Calculated properties

compound, space group, functional, theoretical density [g/cm^3], decomposition energy (negative if stable) [meV/atom], cohesive energy E_c [eV atom⁻¹]
Hf2WO7, No. 4, r²SCAN+rVV10, 9.18, 35, 7.39